gallium molybdenum oxide Ga2MoO5 (P2/c) / r2SCAN / enthalpy of formation -1.93 eV/atom